First-principles data

According to GGA-PBE, a NiAs-type ferrous selenide(10-10) slab (9.9 Å film) has a density of states within about 0.2 eV of the Fermi level of 1.101 states/eV per atom, a spin polarisation near the Fermi level of -31.82 % and a largest spin moment on one atom of 2.644 μB. At the GGA-PBE level, a thin film exposing the (001) face of V-Pt compound VPt2 (about 13 Å thick) shows a density of states within about 0.2 eV of the Fermi level of 1.167 states/eV per atom. At the r²SCAN level, a L10 NiCu(110) slab (10.5 Å film) shows a density of states within about 0.2 eV of the Fermi level of 1.323 states/eV per atom. According to LDA (VWN), a (100) slab of Al-Cu compound Al2Cu in C2/m, no. 12 (20.1 Å film) has a density of states within about 0.2 eV of the Fermi level of 0.337 states/eV per atom.